Formula  Space group  Case  Theory  Remark  Result
SrZrAu<sub>2</sub>  P4/mmm  -  HSE  -  near-Fermi-level density of states (DOS, window half-width ≈ 0.2 eV) 0.612 states/eV per atom; average Fermi velocity 4.913 10⁵ m/s
Zr3HfCN3  Amm2  -  r²SCAN  -  near-Fermi-level density of states (DOS, window half-width ≈ 0.2 eV) 0.269 states/eV per atom
AuAg  R-3m  -  BEEF-vdW  -  near-Fermi-level density of states (DOS, window half-width ≈ 0.2 eV) 0.282 states/eV per atom; average Fermi velocity 13.52 10⁵ m/s
HfNbWC2  R3m  -  DFT-LDA  -  near-Fermi-level density of states (DOS, window half-width ≈ 0.2 eV) 0.300 states/eV per atom
GaS  P63/mmc  started as NiAs type  r2SCAN+D3(BJ)  -  near-Fermi-level density of states (DOS, window half-width ≈ 0.2 eV) 0.267 states/eV per atom; average Fermi velocity 8.753 10⁵ m/s; relative total energy (R-3m phase taken as zero) 365.9 meV atom⁻¹
HfCo3B  Pm-3m  -  GGA-PBEsol  doubtful: the average over energy may be far from the value at the Fermi level itself, and can even change the other way  near-Fermi-level density of states (DOS, window half-width ≈ 0.2 eV) 0.299 states/eV per atom
SrIrZn  Imma  -  MS-B86bl  -  near-Fermi-level density of states (DOS, window half-width ≈ 0.2 eV) 0.686 states/eV per atom
CdGa<sub>2</sub>Te<sub>4</sub>  R-3m  keeping the MgGa<sub>2</sub>Te<sub>4</sub> lattice  r2SCAN+D3(BJ)  -  near-Fermi-level density of states (DOS, window half-width ≈ 0.2 eV) 0.098 states/eV per atom
InGa2N2As  Imm2  +0.75% biaxial strain in the (001) plane  r2SCAN+D4  -  near-Fermi-level density of states (DOS, window half-width ≈ 0.2 eV) 0.099 states/eV per atom
ZrPdGe<sub>2</sub>  P4/nmm  keeping the ZrAuGe<sub>2</sub> lattice  LDA (VWN)  doubtful  near-Fermi-level density of states (DOS, window half-width ≈ 0.2 eV) 0.593 states/eV per atom
Nb<sub>7</sub>Mo  I4/mmm  -  r²SCAN  -  near-Fermi-level density of states (DOS, window half-width ≈ 0.2 eV) 1.255 states/eV per atom
SrLa<sub>2</sub>InN  P4/mmm  -  LDA (VWN)  -  near-Fermi-level density of states (DOS, window half-width ≈ 0.2 eV) 0.635 states/eV per atom
TaNb<sub>2</sub>  Cmmm  -  WC  -  near-Fermi-level density of states (DOS, window half-width ≈ 0.2 eV) 1.482 states/eV per atom
SrAuZn<sub>2</sub>Ge  I4mm  keeping the CaAuZn<sub>2</sub>Ge lattice  HSE  -  near-Fermi-level density of states (DOS, window half-width ≈ 0.2 eV) 0.257 states/eV per atom
L10 VIr  -  under +1.8% shear between [110] and [001]  GGA-PBEsol  -  near-Fermi-level density of states (DOS, window half-width ≈ 0.2 eV) 1.083 states/eV per atom; average Fermi velocity 4.479 10⁵ m/s; total energy per atom referenced to zero strain 2.293 meV atom⁻¹; shear stress component 3.010 GPa
Sc<sub>4</sub>Ga<sub>2</sub>N  I4/mmm  keeping the Y<sub>4</sub>Ga<sub>2</sub>N lattice  GGA-PBEsol  -  near-Fermi-level density of states (DOS, window half-width ≈ 0.2 eV) 0.683 states/eV per atom